Task: estimate the HSE06 result for an As-for-Se substitution (site 2 of 2) in a sheet of Mo2SSe2Te (1 in every 12 substituted).
Answer: calculated largest eigenvalue gap in the neighborhood of the Fermi level 1.580 eV and calculated HOMO-LUMO gap 0.000 eV